PBEsol run on HgZn2S2Te (P3m1) finished: elastic constant C44 = 19.56 GPa, Poisson's ratio (Hill average) = 0.337, longitudinal speed of sound in a polycrystal = 3.855 km/s, transverse speed of sound in a polycrystal = 1.914 km/s, elastic Debye temperature = 221.2 K